First-principles data

With HSE03, we obtain for a Ti(Hf) center in C₄Hf₃V (Pm3̄m) (1 in every 12 substituted) a near-Fermi-level density of states (DOS, window half-width ≈ 0.4 eV) of 0.261 states/eV per atom.

Calculations on P substituting for Se (site 2 of 3) in Ga8TeSe3S4 (P1) (1 in 6) with DFT-LDA (remark: doubtful: it includes the strain energy of another functional's geometry) yield a substitutional energy of 1.5 eV.

Calculations on Ag₃In(001) (Pmmn) (15.3 Å thick layer) with DFT (PBEsol) yield a near-Fermi-level density of states (DOS, window half-width ≈ 0.2 eV) of 0.265 states/eV per atom.

Calculations on a neutral Si vacancy (site 7 of 10) in SnSi10C (Pm) (48-atom cell, from the pure elements) with DFT (PBEsol) yield an E_form of 3.1 eV.

Calculations on the (010) surface of CuIn3 (P21/m) (11.8 Å film) with BEEF-vdW yield a vacuum work function of 4.2 eV.

Calculations on a neutral Vac(Rh) center in Ca₂RhZn₃ (R3̄m) (24 atoms per supercell, pure elements as reference) with PET-OMAD-S (machine-learned potential) yield an E_form of 2.0 eV.

With DFT (PBEsol), we obtain for Ir substituting for Sr (9-fold site) in Ruddlesden–Popper Sr3Ti2O7 (I4/mmm) (1 in 12) a substitutional energy of 8.5 eV.

Calculations on As₂CoO₆(112̄0) (P3̄1m) (7.2 Å thick layer) with DFT (PBEsol) (remark: not the ground state) yield a largest atomic spin magnetic moment of 2.521 μB.

Calculations on an atomically thin sheet of AsP (C2/m) (5L) with vdW-DF yield a near-Fermi-level density of states (DOS, window half-width ≈ 0.2 eV) of 0.099 states/eV per atom.

Calculations on Lu substituting for Yb (3-fold site) in Yb5Cu2Cd (Fmmm) (1 in 20) with DFT (PBEsol) (remark: doubtful) yield a near-Fermi-level density of states (DOS, window half-width ≈ 0.4 eV) of 5.222 states/eV per atom.

Calculations on InV₂(110) (I4/mmm) (8.9 Å thick layer) with DFT (PBEsol) yield a γ_surf of 2.0 J/m².

With r2SCAN meta-GGA, we obtain for a neutral O vacancy (site 2 of 3) in Li2MnTeO6 (C2) (30-atom cell) a mean radial shift ⟨Δr⟩ of the defect's first neighbours (negative if inward) of 0.265 angstrom.

Calculations on Au₄CuGa(010) (Cmmm) (10.9 Å thick layer) with HISS+SOC yield a vacuum work function of 5.1 eV.

Calculations on the (010) surface of In3Ga2AsSb4 (Cm) (6.7 Å film) with r2SCAN meta-GGA yield a γ_surf of 0.5 J/m².

With r2SCAN+D3(BJ), we obtain for Sr2Ag3In6 (P31m) a near-Fermi-level density of states (DOS, window half-width ≈ 0.4 eV) of 0.396 states/eV per atom.

Calculations on a Sn(Bi) center (3-fold site) in Bi₂CaO₆Ti (R3) (1 in every 6 substituted) with HSE06 hybrid DFT yield a substitutional energy of 0.6 eV.